First-principles data

[r2SCAN+U] monoclinic Ca2NiRuO6 (C2/m, #12): magnetization M = 0.40 Bohr magnetons per atom